| Compound | Case | Theory | Remark | Result |
|---|---|---|---|---|
| amorphous Al2O3 with 7.2 OH per nm², carrying the product of Mo(cht)(CO)3 → Mo(cht)(CO)2* + CO | H2 adsorbed, simulation cell cross-section 1.11 nm² | transition-state theory on rev-vdW-DF2//r²SCAN+rVV10 | not checked against measurements; one patch of a glass that a learned potential made; the slab has a lower form | Arrhenius activation energy of molecular desorption (250 °C) 0.03 eV; log10 of the rate constant of molecular desorption in s⁻¹ (150 °C) 12.9; log10 of the rate constant of molecular desorption in s⁻¹ (250 °C) 13.0; log10 of the rate constant of molecular desorption in s⁻¹ (350 °C) 13.0; log10 of the rate constant of molecular desorption in s⁻¹ (450 °C) 13.0 |
| bare Pt(111) | HfCl4 adsorbed on a full inhibitor layer of acetic acid (bound by AcOH → C2H3O2* + ½ H2; 7.2 per nm²), less one molecule per cell,, 1.67 nm² cell | transition-state theory on r²SCAN+rVV10 | not checked against measurements; with estimated vibrations | Arrhenius activation energy of molecular desorption (250 °C) 1.14 eV; log10 of the prefactor of molecular desorption in s⁻¹ (250 °C) 17.2; log10 of the rate constant of molecular desorption in s⁻¹ (150 °C) 3.6; log10 of the rate constant of molecular desorption in s⁻¹ (250 °C) 6.2; log10 of the rate constant of molecular desorption in s⁻¹ (350 °C) 8.0 |
| amorphous Si3N4 film surface with NH2 and NH site densities of 4.3 and 4.3 nm⁻², respectively | MoO2Cl2 adsorbed on a full inhibitor layer of HCOOH (bound by HCOOH + NH2* → CHO2* + NH3; 4.3 per nm²), simulation cell cross-section 1.16 nm² | transition-state theory on r²SCAN+rVV10 | not checked against measurements; one patch of a glass that a learned potential made; the slab has a lower form; with estimated vibrations | Arrhenius activation energy of molecular desorption (400 °C) 0.84 eV; log10 of the prefactor of molecular desorption in s⁻¹ (400 °C) 17.3; log10 of the rate constant of molecular desorption in s⁻¹ (250 °C) 9.2; log10 of the rate constant of molecular desorption in s⁻¹ (400 °C) 11.0; log10 of the rate constant of molecular desorption in s⁻¹ (550 °C) 12.1 |
| α-cristobalite SiO2(101) with 4.9 NH2 per nm² | MoCl5 adsorbed, 1.63 nm² cell | transition-state theory on optB88-vdW//r²SCAN+rVV10 | not checked against measurements; the slab has a lower form; the surface is metastable, as it has a lower form | Arrhenius activation energy of molecular desorption (250 °C) 1.52 eV; log10 of the rate constant of molecular desorption in s⁻¹ (150 °C) 0.0; log10 of the rate constant of molecular desorption in s⁻¹ (250 °C) 3.5; log10 of the rate constant of molecular desorption in s⁻¹ (350 °C) 5.8; log10 of the rate constant of molecular desorption in s⁻¹ (450 °C) 7.5 |